First-principles data

We ran r²SCAN molecular dynamics on the recoil ejection of Cl from the surface of initially bare Ru(0001), then modified (added Cl: 5.3 per nm²) (kick along the outward normal to the Cl atom, which has 3 Cl-Ru bonds to the surface and is outermost, 0.76 nm² cell at 0 K, one trajectory after a recoil of 4.096 eV) and found that its force pulling the Cl back (at 12.92 fs) is 2.03 eV/Å, its force pulling the Cl back (at 24.19 fs) is 1.90 eV/Å, its force pulling the Cl back (at 40.5 fs) is 1.41 eV/Å, its force pulling the Cl back (at 57.36 fs) is 0.91 eV/Å and its force pulling the Cl back (at 82.33 fs) is 0.51 eV/Å.
When the recoil ejection of Cl from the surface of H-passivated Si0.5Ge0.5(100)-2×1 (one H on every dimer atom) after an uptake of 4.9 HCl/nm² (single recoil event of 4.294 eV, outermost Cl knocked outward at 0° to the surface normal, 1 Cl-Si bond to the substrate, 1.22 nm² supercell at 0 K) is calculated with r²SCAN molecular dynamics, the force pulling the Cl back (at 10.64 fs) is 2.02 eV/Å, the force pulling the Cl back (at 23.37 fs) is 2.51 eV/Å, the force pulling the Cl back (at 38.77 fs) is 2.66 eV/Å, the force pulling the Cl back (at 80.57 fs) is -1.61 eV/Å and the force pulling the Cl back (at 131.17 fs) is 1.22 eV/Å.